DFT results

We ran HSE06 hybrid DFT on the (Zr_Al–Si_Al) defect complex in sapphire (Al₂O₃) (lowest formation energy configuration for each q) (remark: not checked against measurements) and found that its transition level above valence band (0/-2) is 7.37 eV, its pressure coefficient of the transition level's height above the valence band (0/-2) is 31 meV/GPa and its pressure coefficient of the transition level's depth below the conduction band (0/-2) is 20 meV/GPa.

When cubic CoSi in P2₁3 (B20 structure, tensile strain along [110] with all other stress components zero) is calculated with r2SCAN meta-GGA, the transverse strain (perpendicular to the load and to [001], at 1% tensile strain) is -0.2 %, the transverse strain (perpendicular to the load and to [001], at 2.5% tensile strain) is -0.6 %, the transverse strain (perpendicular to the load and to [001], at 5% tensile strain) is -1.2 %, the transverse strain (perpendicular to the load and to [001], at 7.5% tensile strain) is -1.7 %, the transverse strain (perpendicular to the load and to [001], at 10% tensile strain) is -2.3 % and the transverse strain (perpendicular to the load and to [001], at 12.5% tensile strain) is -3.1 %.

We ran rev-vdW-DF2 on the reaction Al(EtCp)I2* → Al(EtCp)I* + I* on Al-terminated Ni2Al3(10-11) and found that its Al-I distance in the transition state (breaking bond) is 3.30 Å, its magnitude of the transition state's imaginary frequency (rigid slab) is 25 cm-1, its net Bader charge on the adsorbate in the transition state is -2.46 e and its zero-point correction to the forward barrier is -0.01 eV.

When the band of the N-H stretch of hydrogen-bonded NH bonded to two Si (one mode per cell) at the reacting site after the step N-HfCl(NH2)2* + NH3 → N-Hf(NH2)3* + HCl (earlier: HfCl4 binds at N-H and loses Cl as HCl, then NH3 replaces the grafted group's Cl with NH2, releasing HCl (twice)) on β-Si₃N₄(0001) covered with NH₂ (6.0 nm⁻²) and NH (6.0 nm⁻²) (1.5 nm² surface cell) is calculated with DFT (PBEsol) (remark: not checked against measurements; the product may have lower forms), the infrared intensity (per cell, field normal to the surface) is 120 km/mol.